Q: What does B3PW91 give for ordered Sc₀.₂₅Ga₀.₂₅Al₀.₅N in Cmmm?
A: The calculated bandgap energy is 3.78 eV.

Q: What does GW (G0W0 from HSE06) give for ordered Mg₀.₅Hg₀.₅Se₀.₇₅Te₀.₂₅ in P3m1 (-1% biaxial strain in the (0001) plane)?
A: The calculated bandgap energy is 1.08 eV.